At the r²SCAN+SOC level, the (010) IrSi₂Y₂ surface (space group C2/m, monoclinic) (thickness t = 8.3 Å) shows a D(E) averaged from about 0.2 eV below to about 0.2 eV above E_F of 0.583 states/eV per atom.

According to r²SCAN, AlCaIr₂Nb (space group I4̄m2, tetragonal) has a D(E) averaged from about 0.4 eV below to about 0.4 eV above E_F of 0.687 states/eV per atom.

According to r²SCAN, P substituting for Zn (PZn) in ilmenite-type O₃SnZn (space group R3̄, rhombohedral) (25% P doping) (remark: doubtful: the result may have an error that comes from the set-up or the analysis) has a ⟨d_NN⟩ (dopant site, 6-fold coordination) of 2.585 Å.

At the LDA level, a neutral Ni-on-Ir antisite in Ir3NiB3 (space group R-3) (28-atom cell) shows a D(E) averaged from about 0.4 eV below to about 0.4 eV above E_F of 0.376 states/eV per atom.

According to SCAN+rVV10, the (110) PtTa surface (space group P4/nmm, tetragonal) (thickness t = 7.1 Å) has a work function of 4.88 eV.

According to BEEF-vdW, the (100) AlNi₅Pt₆ surface (space group C2/m, monoclinic) (thickness t = 12.9 Å) has a D(E) averaged from about 0.2 eV below to about 0.2 eV above E_F of 1.258 states/eV per atom, a spin polarization around the Fermi energy of -51.07 % and a highest spin moment of any atom of 0.643 μ_B.

According to PBEsol, F substituting for Si (FSi) (site 2 of 3) in orthorhombic BaSi₂ (on 1 of 16 sublattice sites) has a net μ_spin per cell of 0.981 μ_B and a highest spin moment of any atom of 0.074 μ_B.

According to HSE06, neutral antisite Zn on the Te sublattice (ZnTe) in ordered Cd₀.₇₅Zn₀.₂₅Se₀.₅Te₀.₅ (space group Amm2, orthorhombic) (supercell of 32 atoms) has a mean radial displacement of the defect's first coordination shell (positive outward) of -0.006 Å and a maximum displacement of a host atom from its unrelaxed position of 0.732 Å.